Simulation summary

Compound; Symmetry; Case; Theory; Remark; Result
BaAg2Se2; I4/mmm, No. 139; biaxially strained by +1% in the (001) plane; WC; -; calculated smallest direct gap 0.398 eV
TaNbSi2; R-3m, No. 166; -; GGA-PBE; -; average volume per atom 17.1 Å³/atom
Fe2PCl; -; sheet; GGA-PBE; -; "average DOS within approximately ±0.2 eV of the Fermi level 0.561 states/eV per atom; spin polarisation in the vicinity of the Fermi level -6.33 %; largest single-site spin moment (m_max) 2.532 Bohr magnetons"
SnCSi2O8; C2, No. 5; -2.25% equibiaxial strain in (001), other strain components zero; DFT-LDA; doubtful: it includes the strain energy of another functional's geometry; strain-induced change in total energy -10.12 meV atom⁻¹